crystal; space group; case; functional; computed largest eigenvalue gap in the neighborhood of the Fermi level [eV]; computed energy separation between the highest filled and lowest empty states [eV]; observed
tetragonal Pb₃O₄; #135; zirconium on the lead site (6-fold site), on 1 of 12 sublattice sites; HISS; 2.844; 2.844; Pb3O4 (P42/mbc): band gap = 2.1 eV (n-type)